crystal	symmetry	method	calculated smallest direct gap [eV]	experimental value
B20 OsSi	-	HSEsol	1.204	band gap 0.34 eV (cubic)
CsKTl2O2	P-1	HSE06@PBE	2.196	-